According to mBEEF, AlRh6Zr in P4/mmm, no. 123 (biaxially strained by -2% in the (001) plane) has an electronic density of states near the Fermi level (within about 0.2 eV) of 0.729 states/eV per atom.
At the PBEsol level, HgNa2S2SnTe2 in Fmm2, no. 42 ([001] axis strained uniaxially by +1.5%) shows an electronic density of states near the Fermi level (within about 0.2 eV) of 0.098 states/eV per atom, an E_strain of 0.482 meV/atom and a σ_uniaxial (tensile > 0) of 0.355 GPa.